Simulation summary

Task: estimate the r2SCAN+rVV10 result for a normal As-As bond close to the interface between Al2O3 and the As-terminated In0.5Ga0.5As(001) surface (1.2 Å into the In0.5Ga0.5As from interface 1, the upper As-terminated (001) face of In0.5Ga0.5As against Al2O3, total charge 0, reaction: among the atoms of As-As + HF, a step that breaks As-As, Al-O and F-H and forms As-As, As-H, Al-F and Al-F) (remark: one path at one site in one model; an end point may not be fully relaxed; not checked against measurements).
Answer: energy of the final state relative to the neutral site alone and HF in the gas -1.86 eV

Task: estimate the HSE06 ΔSCF on HSE06+D3(BJ) geometries result for a W atom (bonded to 6 Se at 2.52 Å; 3.2 Å into the monolayer WSe2 from the interface) in a stack of h-BN on monolayer WSe2 (remark: atoms' shifts narrowly missed their lab check; one small model of the interface).
Answer: core-level W 4f binding-energy shift (relative to the mean line inside the monolayer WSe2) 0.00 eV

Task: estimate the r2SCAN-D4/SMD//B3LYP-D4 result for the cleavage of the Si–H bond in SiH(SiH3)2-H (Si cluster model) by aqueous HF2⁻ (associative pathway, 2 additional explicit waters, etchant concentration 1 mol/L) (remark: this method missed its lab check).
Answer: Gibbs energy of the reactant complex relative to the separated reactants (25 °C) 28.4 kJ/mol, Gibbs energy of the first transition state relative to the separated reactants (Si-F forms, 25 °C) 72.5 kJ/mol, Gibbs energy of the intermediate relative to the separated reactants (adduct, 25 °C) 65.5 kJ/mol, Gibbs energy of the second transition state relative to the separated reactants (Si-H breaks and H transfer, 25 °C) 68.1 kJ/mol and Gibbs energy of the product complex relative to the separated reactants (25 °C) -41.0 kJ/mol

Task: estimate the r2SCAN result for the 90° Shockley partial dislocation in zinc(II) sulfide in F-43m (Burgers vector 1/6⟨112⟩, line along ⟨110⟩, glide plane (111), core structure: glide set, unreconstructed, dipole array with cores 18 Å apart) (remark: not checked against measurements).
Answer: shortest Zn-S bond (at the Zn core) 2.22 Å and longest Zn-S bond (at the Zn core) 2.54 Å

Q: What does rev-vdW-DF2 give for solid Mo(C5H5)(allyl)(CO)2 (P21/c molecular crystal, 8 f.u. per primitive unit cell, hypothetical packing using the Cr analogue as template, disorder reduced to one ordered configuration)?
A: The mean Mo-C bond length is 2.257 Å, the shortest intermolecular O-H contact is 2.28 Å, the shortest intermolecular C-H contact is 2.55 Å, the shortest intermolecular C-C contact is 3.17 Å and the shortest intermolecular Mo-C contact is 4.35 Å.

Task: estimate the rev-vdW-DF2 result for the reaction star-C4* → CCC* + C* on Si-terminated tetragonal WSi2(112) (star-C4: three bare carbon atoms around a fourth) (remark: not checked against measurements; the surface itself rearranges).
Answer: reaction energy (each species adsorbed separately) -0.37 eV

Task: estimate the r2SCAN+rVV10 result for pivalic acid adsorbed on amorphous Si3N4 with 4.3 NH2 and 4.3 NH per nm² (1.16 nm² cell) (remark: one patch of a glass that a learned potential made; the slab has a lower form).
Answer: change in the cell's dipole moment on adsorption (positive if its positive end points outward) -0.13 e Å, zero-point correction to the adsorption energy 0.02 eV and harmonic entropy of adsorption (250 °C, 1 bar) -186 J/(mol K)

Q: What does r2SCAN+rVV10 give for anatase TiO2 with 2 B for Ti and 1 O vacancy in 12 formula units (lowest arrangement found, stress-free, space group P1) (remark: not checked against measurements)?
A: The effective coordination number of Ti is 5.4, the largest displacement of Ti from its ideal site is 0.31 Å and the largest displacement of O from its ideal site is 1.06 Å.

Q: What does binary-encounter-Bethe (BEB) theory on Hartree-Fock orbitals with an ωB97M-V threshold give for gaseous Ni(acac)2 (name: bis(acetylacetonato)nickel) (remark: not checked against measurements; its ionization threshold is unsure; Hartree-Fock's electronic state may differ from DFT's; a ground state's spin is unsure; spin-contaminated)?
A: The peak total electron-impact ionization cross section is 29.1 Å² and the electron energy at the peak of the ionization cross section is 89 eV.

Q: What does ωB97M-V//PBE0-D3(BJ) give for the gas-phase reaction MoO2Cl2 + H2O → MoO2Cl(OH) + HCl (remark: not checked against measurements)?
A: The reaction enthalpy at 298 K is 20.8 kJ/mol, the Gibbs energy of reaction at 298 K and 1 bar is 19 kJ/mol, the Gibbs energy of reaction at 500 K and 1 bar is 17 kJ/mol and the Gibbs energy of reaction at 700 K and 1 bar is 15 kJ/mol.

Q: What does r2SCAN molecular dynamics give for the recoil ejection of Cl from the surface of Si0.5Ge0.5(100)-(2×1), with one H on each dimer atom, then modified (H replaced by Cl: 6.5 per nm²) (PKA: outermost Cl with 1 Cl–Ge bond to the surface, direction: outward normal, cell: 1.22 nm², temperature: 0 K) (remark: not checked against measurements; from the kinematics of one elastic head-on hit from behind, so not a sputtering threshold)?
A: The minimum He ion energy to give the threshold recoil is 10.8 eV, the minimum Ne ion energy to give the threshold recoil is 4.26 eV, the minimum Ar ion energy to give the threshold recoil is 3.95 eV, the minimum Kr ion energy to give the threshold recoil is 4.71 eV, the minimum Xe ion energy to give the threshold recoil is 5.88 eV and the minimum electron energy to give the threshold recoil is 60.1 keV.

Task: estimate the transition-state theory on r2SCAN+rVV10 result for MoO2Cl2 adsorbed on a full inhibitor layer of methanesulfonic acid (bound by MeSO3H → CH3SO3* + ½ H2; 5.9 per nm²) on Mo (110), bare (simulation cell cross-section 1.54 nm²) (remark: not checked against measurements; with estimated vibrations).
Answer: Arrhenius activation energy of molecular desorption (400 °C) 0.85 eV, log10 of the prefactor of molecular desorption in s⁻¹ (400 °C) 18.2, log10 of the rate constant of molecular desorption in s⁻¹ (250 °C) 9.9, log10 of the rate constant of molecular desorption in s⁻¹ (400 °C) 11.8 and log10 of the rate constant of molecular desorption in s⁻¹ (550 °C) 13.0

Task: estimate the r2SCAN+rVV10 result for the reaction Si-CH3 + NH3 → Si-NH2 + CH4 of one molecule with one Si-CH3 bond in porous OSG low-k dielectric (SiCOH) with Si:CH3 = 3:2 (represented by Si27C18O45H54) (for one 1.84 Å Si–C bond selected for low transition-state energy, attacked Si coordinated by 3 O and 1 C, leaving C by 3 H and 1 Si, at 109°, 112° and 112° to the breaking bond) (remark: this method missed its lab check on reaction energies; the glass is a bond-switching model).
Answer: reaction energy (from the free gas and the empty glass, with the by-product removed to the gas, negative if favourable) -0.71 eV

Q: What does r2SCAN+rVV10 give for a tetragonal PbTiO3(001) film (space group P4mm) between two short-circuited MoO2-terminated SrMoO3(001) electrodes (PbO-terminated film of 17 cation planes, cubic perovskite SrMoO3 electrodes coherently strained to the film, sharp interfaces, monodomain) (remark: not checked against measurements; carriers spilled into the film in r2SCAN+rVV10, so barriers and fields reflect a pinned band edge, not the interface)?
A: The out-of-plane zero-field polarization of the structure in the film's middle is 70.3 μC/cm².

Task: estimate the a collision-limit estimate on PBE0-D3(BJ) result for the gas-phase reaction CoCp(C2H4)2 → Co(C2H4)2 + Cp (remark: not checked against measurements).
Answer: log10 of an upper bound on the high-pressure rate constant in s⁻¹ (200 °C) -8.5, log10 of an upper bound on the high-pressure rate constant in s⁻¹ (300 °C) -3.5 and log10 of an upper bound on the high-pressure rate constant in s⁻¹ (400 °C) 0.1

Q: What does r2SCAN-D4//ωB97X-D3(BJ) give for gaseous MoH (name: molybdenum monohydride) (remark: not checked against measurements)?
A: The vertical ionization energy is 7.92 eV, the adiabatic ionization energy is 7.92 eV and the vertical electron affinity is 0.35 eV.

Task: estimate the r2SCAN + defect scattering theory result for Ir on Al's site in RuAl in Pm-3m (remark: not checked against measurements; it's magnetic in only some functionals).
Answer: residual resistivity in the dilute limit 6.73 μΩ cm per at.%

Task: estimate the ωB97X-D3(BJ) result for a ligand-exchange intermediate for ZrF4(g) + BH3(g) → ZrHF3(g) + BH2F(g) (singlet, both breaking and forming bonds present).
Answer: Zr-F distance (bond that the reaction breaks) 2.16 Å, Zr-F Mayer bond order (bond that the reaction breaks) 0.36, B-H distance (bond that the reaction breaks) 1.25 Å, B-H Mayer bond order (bond that the reaction breaks) 0.78, Zr-H distance (bond that the reaction forms) 2.23 Å and Zr-H Mayer bond order (bond that the reaction forms) 0.20

Q: What does HISS give for interstitial H in amorphous InGaZnO4 of low density (5.24 g/cm³) (168-atom sample no. 4) (remark: a learned potential made the glass; the activation energy is too high, to judge by measurements; the highest saddle's energy is only estimated)?
A: The long-range migration barrier from the deepest site (charge +1) is 1.49 eV.

Q: What does RPBE ΔSCF on r2SCAN+rVV10 geometries give for a Zr atom (bonded to O and 11 C) of gaseous methoxo(methyl)bis(methylcyclopentadienyl)zirconium (Zr(MeCp)2Me(OMe)) (isolated, in vacuum) (remark: its lab check passed, but lacked some of these elements; its calibration, in a metal, may not carry over; less sure for a transition metal in a compound)?
A: The core-level Zr 3d5/2 binding energy (from the vacuum level, calibrated to one measured line) is 185.59 eV.

Task: estimate the PBEsol result for the band of the antisymmetric deformation of SiH3 bonded to Si (2 modes per cell) at the reacting site after the step Si2H6(g) → Si2H5* + H* (at an adatom and the nearest rest atom (bare Si and bare Si)) on clean Si(111)-2×2 with adatoms (supercell cross-section 1.5 nm²) (remark: the product may have lower forms).
Answer: harmonic wavenumber (intensity-weighted mean) 871 cm-1

Q: What does HSE06 on r2SCAN geometries give for an O atom (bonded to 2 In and 1 Ga; 3.40 Å from the defect) at interstitial H (charge +1; as a hydroxyl; nearest metals Ga at 2.5 Å, Zn at 2.6 Å, In at 2.8 Å, In at 2.8 Å and In at 3.0 Å) in amorphous In-Ga-Zn oxide (In:Ga:Zn = 2:2:1) (remark: such values missed their lab check; a learned potential made the glass)?
A: The quadrupole coupling C_Q of ¹⁷O is 5.26 MHz.

Task: estimate the r2SCAN+rVV10 result for Lu-substituted wurtzite AlN (33.3% cation-site substitution) ((0001) thin film under -3% biaxial strain, one quasirandom Al32Lu16N48 supercell) (remark: not checked against measurements).
Answer: lattice constant a 3.212 Å and lattice constant c 5.272 Å

Q: What does rev-vdW-DF2 give for CH3 on the Si-terminated PtSi(011) surface (axes b < a < c)?
A: The zero-point energy change on adsorption is 0.17 eV, the net Bader charge on the adsorbate is -0.61 e, the work function change on adsorption (one adsorbate per 1.58 nm²) is -0.18 eV and the highest harmonic wavenumber of the adsorbate is 3026 cm-1.